Computed values

1. amorphous InGaZnO4 of low density (5.53 g/cm³), In atom (neighbours O at 2.05, 2.09, 2.10, 2.20 and 2.23 Å; nearest metal Ga at 3.07 Å; 3.52 Å from the defect) at interstitial H (charge 0; as H on metal; nearest metals Zn at 1.7 Å, Zn at 1.7 Å, Ga at 3.0 Å, Zn at 3.3 Å and In at 3.4 Å): r2SCAN (remark: a learned potential made the glass; the structure isn't a minimum in HSE06; this form is never the stable one in HSE06) spin-up minus spin-down s-electron count in the atomic PAW sphere -0.001 electrons, atomic p spin population (PAW sphere) -0.001 electrons, nd↑ − nd↓ in the atom's PAW sphere 0.000 electrons